Crystal & System & Functional & Remark & Result \\
\hline
V_O in a-In-Ga-Zn-O (In:Ga:Zn = 1:3:6) & simulation cell of 154 atoms, sample ID 6 & HISS & a learned potential made the glass; not checked against measurements & energy of the conduction band minimum relative to the (+2/0) transition level, between each charge state's most favourable site 0.37 eV \\
gas-phase reaction RuH2(PF3)4 → RuH2(PF3)3 + PF3 & - & ωB97M(2)//PBE0-D3(BJ) & the same calculation in ωB97M-V missed its lab check & molar enthalpy of reaction at 298 K 198.8 kJ mol⁻¹ \\
orthorhombic Pca2_1 ZrO2 with Y and Si on 6.25% and 3.12% of the cation sites and compensating V_O on 1.56% of the O sites & zero stress, one Zr29Y2SiO63 special quasirandom structure (SQS) & DFT-LDA & not checked against measurements & orientationally averaged ε∞ 5.34 \\
gaseous Ru(C4H6)⁻ & doublet, anion of: (butadiene)ruthenium & r²SCAN-D4//ωB97X-D3(BJ) & - & quartet–doublet electronic energy gap (EQ − ED) 0.15 eV \\
2×1-reconstructed Si(001), otherwise H-terminated & reaction H2Se(g) → SeH* + H* (dissociative adsorption) at the two atoms of one dimer (bare Si and bare Si), surface supercell of 2.36 nm² & r²SCAN+rVV10 & not checked against measurements & E_ads of the unreacted molecule (negative = bound) -0.79 eV; reaction energy relative to the separated reactants -2.89 eV \\
amorphous multicomponent oxide with In, Ga and Zn cations in a mole ratio of 5:1:6 & In atom (bonded to 5 O; 3.74 Å from the defect) at an O vacancy (charge +2; the missing O was bonded to 1 In and 3 Zn; nearest metals Zn at 2.0 Å, In at 2.3 Å, Zn at 2.4 Å, Zn at 2.5 Å and In at 3.6 Å) & r2SCAN meta-GGA & such values missed their lab check, which had only other elements; a learned potential made the glass & ¹¹⁵In NMR quadrupolar coupling parameter C_Q 103 MHz; asymmetry ηQ of the quadrupole coupling tensor 0.66 \\
bare amorphous HfO2 & ligand transfer O* + NbCl5 → O-NbCl4* + Cl*, which hands Cl to a top Hf atom (originally bonded to 5 O), 1.19 nm² cell & RPBE//r²SCAN+rVV10 & not checked against measurements; one patch of a glass that a learned potential made; the ligand ends on another atom & ΔE (separated reactants → product, best site) -1.51 eV \\
gaseous WF6(PMe3) & name: hexafluoro(trimethylphosphine)tungsten & ωB97M-V//ωB97X-D3(BJ) & not checked against measurements & vertical IE 10.36 eV; first adiabatic ionization energy (cation fragmented but still loosely held together) 7.22 eV; EA (vertical) 1.58 eV; adiabatic EA (anion relaxes to weakly associated fragments) 2.87 eV; VDE (fragmented anion, loosely held together) 4.01 eV \\
a-Ta2O5 slab with 4.7 surface OH per nm² & reaction O-H* + Ru(tmm)(CO)3 → O-Ru(CO)3(tmm·H)* (Ru(tmm)(CO)3 = tricarbonyl(trimethylenemethane)ruthenium) at a full inhibitor layer of butanethiol (bound by BuSH + OH* → C4H9S* + H2O; 3.1 per nm²), supercell area of 1.27 nm² & r²SCAN+rVV10 & one patch of a glass that a learned potential made; the slab has a lower form & qB(reacting O, TS) from Bader charge analysis -1.13 e; qB(reacting H, TS) from Bader charge analysis 0.25 e; qB(reacting Ru, TS) from Bader charge analysis 0.97 e; qB(reacting C, TS) from Bader charge analysis -0.20 e \\
the gas-phase dissociative electron attachment e⁻ + BaMe → Ba + CH3⁻ & - & CCSD(T)//ωB97X-D3(BJ) & not checked against measurements & thermodynamic threshold (T = 0 K) 1.64 eV \\
loss of one O atom from adsorbed MoO2I to the Mo(110) surface, leaving MoOI* and O* & - & r²SCAN+rVV10//rev-vdW-DF2 & this method puts whole depositions too far uphill; a bond is so stretched that an adsorbate may be little more than its pieces & ΔE of reaction with adsorbates at infinite separation -0.45 eV \\
Ru(0001)-(2×2) with 0.25 ML of O in hcp sites & In atom (bonded to 3 Ru of the surface) of reacted InCl3 (split into In (on Ru) and 3 × Cl (on Ru)), surface concentration Γ = 0.99 nm⁻² & r²SCAN ΔSCF on r²SCAN+rVV10 geometries & its lab check passed, but had no case like this; its calibration, in a metal, may not carry over; other products may be lower & EB(In 3d5/2) (EF = 0, calibrated to one experimental line) 443.95 eV \\
low-density amorphous InGaZnO4 (5.24 g/cm³) & O atom (bonded to 1 In and 2 Ga at 1.84 to 2.11 Å) (the lower in coupling of 2 such), defect-free quenched configuration #1 & r²SCAN with semicore states & such values missed their lab check; a learned potential made the glass & oxygen-17 quadrupolar coupling C_Q -5.01 MHz \\
amorphous In-Ga-Zn oxide (In:Ga:Zn = 1:1:2) & O atom (bonded to 1 Ga and 2 Zn; to 1 Ga and 3 Zn without the defect; 2.92 Å from the defect) at an O vacancy (charge 0; the missing O was bonded to 1 In and 2 Zn; nearest metals In at 1.8 Å, Zn at 1.8 Å, Zn at 2.2 Å, Zn at 2.8 Å and In at 3.4 Å) & r2SCAN meta-GGA & not checked against measurements; a learned potential made the glass; with the core hole its sign may differ & O 1s binding energy shift in the initial-state approximation, relative to the O mean in the pristine film -0.18 eV; initial-state O 1s core-level binding energy shift relative to the same atom in the defect-free structure -0.01 eV \\
bare, distorted (100) surface of cubic TaN & C atom (in C3H10NSi; bonded to 3 H and Si; one of 2 alike) of reacted SiMe3(NHSiMe3) (split into C3H10NSi (on Ta) and C3H9Si (on Ta)), surface concentration Γ = 0.65 nm⁻² & RPBE ΔSCF on r²SCAN+rVV10 geometries & not checked against measurements; the thin slab distorts; the surface is metastable, as it has a lower form; the slab is probably too thin, so it may be 0.4 eV off; other products may be lower; the hole is probably overscreened in this small cell; a charge-transfer final state, so the main line may lie higher & core-level C 1s binding-energy shift (relative to C bonded to 3 H and Si in gaseous SiMe3(NHSiMe3), after adding the adsorbate-free surface's work function) -1.20 eV \\
4H-silicon carbide & W(Si) center, 4H polytype, charge -1, spin 3/2, on the hexagonal site of Si, about C3v symmetry, nucleus: W with 4 C at 2.03 to 2.09 Å, part of the defect and with the most spin & r²SCAN on HSE06 geometries & - & spin density integrated over the atom's Voronoi cell 1.587 electrons \\